DFT results

| Formula | System | Theory | Remark | Result |
|---|---|---|---|---|
| an α-In2Se3-type monolayer of AlInSe2Te (Se-Al-Te-In-Se from the bottom) | the polar form is the one with its fourfold metal below, in a form with sixfold metals and the middle anion off-centre, on its own relaxed lattice | r2SCAN+rVV10 | not checked against measurements | energy relative to the polar form -37.83 meV per 5-atom cell |
| 2D α-In₂Se₃-like AlGaSe₂Te with the bottom-to-top atomic sequence Se-Al-Te-Ga-Se | reversed polarity (4-fold metal at top), cell clamped to the polar one (4-fold metal at bottom) | HSE06 on r2SCAN+rVV10 geometries | not checked against measurements; the polar form is unstable | energy relative to the polar form -397.00 meV per 5-atom cell; electrostatic potential step (vacuum above minus below) 1.466 V |